Simulation summary

HfCrRuAl (No. 216), neutral Al vacancy (V_Al), supercell size: 32 atoms, reference: pure elements
functional: PET-OMat-S (machine-learned potential)
defect formation energy: 3.86 eV